Simulation summary

According to HSE06, Ac2CoSnO6 (C2/m) (remark: not the ground state) has a calculated maximum gap around the Fermi energy of 3.902 eV, a calculated gap between the highest occupied and lowest unoccupied levels of 3.902 eV and a maximum site-projected spin moment of 2.695 μB. At the LDA level, CaAuCuGe2 (I-4m2) (remark: doubtful: it includes the strain energy of another functional's geometry) shows an enthalpy of formation of -0.44 eV atom⁻¹. At the HSE06 level, Fe4Co3Pd (I4/mmm) shows a DOS within ~0.2 eV of E_F of 0.245 states/eV per atom, a spin polarisation in the vicinity of the Fermi level of -16.93 % and a maximum site-projected spin moment of 3.336 μB. According to LDA, the (010) Y2S3 surface (Pnma) (thickness t = 3.8 Å) has a calculated E_g^dir of 2.700 eV. Experimentally, bulk Y2S3 (monoclinic, P21/m) has a band gap of 2.58 eV. According to HSEsol, the (100) surface of Fe2PdNi (I4/mmm) (7.2 Å film) (remark: doubtful: it includes the strain energy of another functional's geometry) has a surface energy per unit area of 2.13 J/m^2. At the GGA-PBEsol level, Ta7Mo (P-1) shows a DOS within ~0.4 eV of E_F of 1.196 states/eV per atom. According to GGA-PBEsol, the (001) Ta6Cr5Mn surface (Immm) (thickness t = 6.5 Å) has a magnetic moment per atom of 0.38 μB per atom. At the HSE06 level, RbAgBr3 (I4/m) shows a DOS within ~0.4 eV of E_F of 0.191 states/eV per atom. At the HISS level, Ni_Ta in wolframite-type ScTaO4 (sublattice concentration 1/4) shows a calculated maximum gap around the Fermi energy of 2.304 eV, a calculated gap between the highest occupied and lowest unoccupied levels of 0.700 eV, a total spin moment per cell of 1 μB and a maximum site-projected spin moment of 0.458 μB. At the GGA-PBEsol level, the (100) CaBe2N2 surface (I4/mcm) (thickness t = 11.1 Å) shows a conduction band minimum below the vacuum level of 3.12 eV. According to PET-OMat-S (machine-learned potential), Fe5Pt4Pd (P4/mmm) has a Hill shear modulus of 136.7 GPa, a Hill-averaged Young's modulus of 322.4 GPa, an elastic tensor component C11 of 410.2 GPa, an elastic tensor component C12 of 24.02 GPa, an elastic tensor component C13 of 101.4 GPa and an elastic tensor component C33 of 246.7 GPa. According to mBEEF, W_Nb (6-fold site) in Nb2V2C3 (R3m) (sublattice concentration 1/8) (remark: doubtful: it includes the strain energy of another functional's geometry) has a substitution energy E_sub of 1.33 eV.